| Formula | Symmetry | Case | Method | Remark | γ_surf [J m⁻²] | lab value |
|---|---|---|---|---|---|---|
| (11-20) Hf3ZrC2Sn2 surface | P3m1 | 5.0-Å-thick slab | PET-MAD-S 1.6 (machine-learned potential) | - | 2.13 | - |
| (110) RhPtCu4 surface | P4/mmm | 7.7-Å-thick slab | TM | doubtful: it includes the strain energy of another functional's geometry | 2.33 | - |
| (001) Mn2Pt6Ni surface | Fmmm | 5.8-Å-thick slab | HSE | not the ground state; doubtful: it includes the strain energy of another functional's geometry | 1.87 | - |
| RaAg2SnS4 | I222 | (010) surface, 7.2 Å film | GGA-PBEsol | - | 0.27 | - |
| (10-10) Sr2NiCu surface | P63/mmc | 7.2-Å-thick slab | r²SCAN | - | 0.81 | - |
| CuPdBiSe3 | P212121 | (001) surface, 20.0 Å film | r²SCAN | - | 0.25 | - |
| (110) CsSnSb surface | C2/m | 8.4-Å-thick slab | PET-MAD-S 1.6 (machine-learned potential) | - | 0.35 | - |
| (110) K2Pd2CoS4 surface | Fmmm | 5.3-Å-thick slab | DFT-LDA | doubtful: it includes the strain energy of another functional's geometry | 0.93 | - |
| (11-20) TiTa6Nb2 surface | P-3m1 | 4.6-Å-thick slab | MACE-MPA-0 (machine-learned potential) | - | 2.09 | - |
| (110) MgZrZn2 surface | P4/mmm | 4.4-Å-thick slab | MACE-MPA-0 (machine-learned potential) | - | 1.07 | - |
| Ag8In3 | C2/m | (100) surface, 4.5 Å film | GGA-PBEsol | - | 1.05 | - |
| (111) Rb2MnI6 surface | Fm-3m | 19.2-Å-thick slab | WC | doubtful: it includes the strain energy of another functional's geometry | 0.06 | - |
| BaPbCl4 | P4/mmm | (101) surface, 16.3 Å film | rSCAN | doubtful: it includes the strain energy of another functional's geometry | 0.19 | - |
| (110) Ca2PtAu surface | P4/mmm | 9.9-Å-thick slab | HSE03 | doubtful: it includes the strain energy of another functional's geometry | 0.69 | - |
| Ti6O | Cmmm | (010) surface, 4.1 Å film | WC | doubtful: it includes the strain energy of another functional's geometry | 2.78 | - |
| (100) TiNb4 surface | C2/m | 6.7-Å-thick slab | optB88-vdW | - | 2.43 | - |
| Y5P4S | I4/m | (100) surface, 8.8 Å film | DFT-LDA | doubtful: it includes the strain energy of another functional's geometry | 1.25 | - |
| (001) Pd5Au2Zn2 surface | C2/m | 11.3-Å-thick slab | WC | doubtful: it includes the strain energy of another functional's geometry | 1.57 | - |
| (100) NbWGe2Si2 surface | C2/m | 4.1-Å-thick slab | optB88-vdW | doubtful: it includes the strain energy of another functional's geometry | 1.50 | - |
| ZrO2 | C2/m | (110) surface, 9.0 Å film | r²SCAN | - | 0.85 | ZrO2 (amorphous): mean surface energy 0.5 J/m² (surface in air, drop solution calorimetry) |
| (110) Ag8Sb surface | I4/mmm | 12.3-Å-thick slab | r2SCAN+SOC | doubtful: it includes the strain energy of another functional's geometry | 1.11 | - |
| (100) Hg5Se2Te3 surface | I-4m2 | 6.8-Å-thick slab | PET-MAD-S 1.6 (machine-learned potential) | - | 0.22 | - |
| Ag5Al | P-3m1 | (11-20) surface, 8.7 Å film | PET-OMat-S (machine-learned potential) | - | 0.84 | - |
| (11-20) TiMoC surface | R3m | 7.5-Å-thick slab | GGA-PBEsol | - | 3.37 | - |
| (010) V11Cr surface | Cmmm | 6.3-Å-thick slab | r2SCAN+rVV10 | - | 2.97 | - |
| NpAsS | P4/nmm | (100) surface, 9.5 Å film | SOGGA | doubtful: it includes the strain energy of another functional's geometry | 1.38 | - |
| (11-20) MgPb2S2Se surface | P3m1 | 8.1-Å-thick slab | r2SCAN+rVV10 | doubtful: it includes the strain energy of another functional's geometry | 0.47 | - |
| (11-20) Cs2Y2S3Te surface | P3m1 | 10.3-Å-thick slab | r²SCAN | - | 0.49 | - |
| Pt2ZnGa2 | P4/mbm | (100) surface, 6.9 Å film | GGA-PBEsol | - | 1.59 | - |
| Zr4NiZn3 | P4/mmm | (110) surface, 4.6 Å film | GGA-PBEsol | - | 1.81 | - |
| (100) Hf2WSi2 surface | P4/mbm | 16.5-Å-thick slab | GGA-PBEsol | - | 2.80 | - |
| (11-20) MgAgCl3 surface | R-3 | 9.7-Å-thick slab | PET-MAD-S 1.6 (machine-learned potential) | - | 0.24 | - |